Simulation summary

monoclinic Sc3AsTe2 (space group C2/c); r²SCAN; lattice constant a 7.125 Å; length of lattice vector b 12.17 Å; c-axis lattice parameter 7.013 Å
rhombohedral CaNi2P2O8 (space group R-3), substitutional Sr on the Ca site, 1-in-4 replacement; DD-RSH-CAM; calculated maximum gap around the Fermi energy 8.207 eV; calculated energy separation between the highest filled and lowest empty states 8.207 eV; total spin magnetic moment of the cell 0.000 Bohr magnetons; largest single-site spin moment (m_max) 1.857 Bohr magnetons
cubic TiMnIrZn(110) surface (space group F-43m), 6.3 Å thin film; mBEEF (remark: doubtful: it includes the strain energy of another functional's geometry); E_surf 1.82 J/m^2
tetragonal Ti2Mo(001) surface (space group I4/mmm), 4.7 Å thin film; TM (remark: doubtful: it includes the strain energy of another functional's geometry); E_surf 1.83 J/m^2
tetragonal La3Cu2BiO8 (space group P4mm); LDA (remark: doubtful); density of states N(E) averaged over approximately E_F ± 0.4 eV 0.295 states/eV per atom
orthorhombic Ta2Mo4BC3 (space group Amm2); r²SCAN; density of states N(E) averaged over approximately E_F ± 0.4 eV 0.512 states/eV per atom
rhombohedral Zr2Rh25 (space group R-3m), widely separated impurity pair; HISS; density of states N(E) averaged over approximately E_F ± 0.4 eV 0.817 states/eV per atom
CuAgCdI4 (space group C2); PET-OMat-S (machine-learned potential); mixing energy relative to Ag2CdI4 and Cu2CdI4 in the I-42m structure -0.048 meV/atom
orthorhombic Co2NiCuAl4 (space group Pmm2), substitutional Ir on the Co site (site 1 of 2), 1-in-8 replacement; SevenNet-l3i5 (machine-learned potential); substitution energy E_sub -0.76 eV
cubic TaOsSb (space group F-43m); HSEsol; calculated lowest direct bandgap 2.319 eV
CuZnAs (space group P-3m1), (0001) surface, 7.2 Å film; HSE06 (remark: doubtful: it includes the strain energy of another functional's geometry); E_surf 0.49 J/m^2
triclinic Al3InSe10 (space group P1); HSE06+D3; calculated band-gap energy 2.39 eV
monoclinic Mg6SSe5 (space group C2/m); HSEsol; calculated band-gap energy 2.72 eV
L11 PdAg (space group R-3m), substitutional In on the Pd site, 1-in-16 replacement; PBEsol (remark: doubtful); density of states N(E) averaged over approximately E_F ± 0.4 eV 0.470 states/eV per atom
tetragonal Hf3Zr2CN4(110) surface (space group I4/mmm), 9.1 Å thin film; PBEsol; density of states N(E) averaged over approximately E_F ± 0.2 eV 0.324 states/eV per atom
orthorhombic Cd2SSe (space group Pmm2), substitutional Bi on the S site (site 2 of 2), 1-in-6 replacement; r²SCAN; total spin magnetic moment of the cell 0.998 Bohr magnetons; largest single-site spin moment (m_max) 0.302 Bohr magnetons
tetragonal WPt3Cu2 (space group P4/mmm); optPBE-vdW; calculated band-gap energy 0.00 eV
orthorhombic YNi3AlTl (space group Imma); r²SCAN; mean atomic volume 16.2 Å3/atom
MoPd5CuAg (space group Fmm2); HSE06; calculated band-gap energy 0.00 eV
monoclinic FePdTe4 (space group P2/m); PBEsol; mean atomic volume 22.9 Å3/atom
orthorhombic Ta2Zn3Al3 (space group Pmmm), substitutional In on the Zn site (next to 4 Al, 4 Ta and 4 Zn), 1-in-12 replacement; r2SCAN+D3(BJ); density of states N(E) averaged over approximately E_F ± 0.4 eV 0.318 states/eV per atom
triclinic CuInBrI3 (space group P1), substitutional Se on the I site (site 3 of 3), 1-in-15 replacement; PBEsol; total spin magnetic moment of the cell 0.980 Bohr magnetons; largest single-site spin moment (m_max) 0.257 Bohr magnetons
BeGeSb2 (space group I-42d), (110) surface, 4.1 Å film; PET-OMat-S (machine-learned potential); E_surf 0.57 J/m^2
tetragonal ZrSiSe4 (space group I41/a); HSE06; calculated band-gap energy 0.45 eV